First-principles data

Crystal; Space group; Method; Remark; E_form [eV atom⁻¹]
MoSn2S3Se3; R3; HSE06; doubtful: it includes the strain energy of another functional's geometry; -0.36
ZnGa2SeTe3; C2; PET-OMAD-S (machine-learned potential); -; -0.40